Calculated properties

With ωB97X-D3(BJ), we obtain for gaseous CoS⁻ (quintet, anion of: cobalt monosulfide) (remark: a ground state's spin is unsure) a Co–S separation of 2.054 Å.